Simulation summary

SnRuLa3 (space group Pnma, #62) by r²SCAN → mass that the first step takes up as H2 0.63 %
Sc4FeMn3Cu4Lu4O20 (space group Pm, #6) by r²SCAN+U → bulk modulus 159 GPa